orthorhombic PbCd2STe2 (Imm2) ((001)-plane biaxial strain: +1.5%) was studied in HSE06 hybrid DFT, where its theoretical bandgap energy equals 1.62 eV. rhombohedral K4NiP2 (potassium nickel phosphide) (R-3m) was studied in HSE06 hybrid DFT (remark: not the ground state), where its theoretical bandgap energy equals 1.63 eV.